Simulation summary

compound; space group; functional; remark; energy of mixing ΔE_mix (reference states: Mg2Cd2S3Se and Mg2Zn2S3Se, both in space group P4/mmm) [meV/atom]
Mg2ZnCdS3Se; P4/mmm, no. 123; HSE06; doubtful: the cell and its end members may not have kept one structure; 23.69